Simulation summary

Compound	Symmetry	Functional	Fermi-level DOS projected onto Zr 4d orbitals (per eV per Zr atom)	Fermi-level DOS projected onto Ta 5d orbitals (per eV per Ta atom)	Fermi-level DOS projected onto C 2p orbitals (per eV per C atom)	Fermi-level DOS projected onto S 3p orbitals (per eV per S atom)
ZrTa6C3S6	C2/m	DFT-r2SCAN	1.60	0.46	0.049	0.085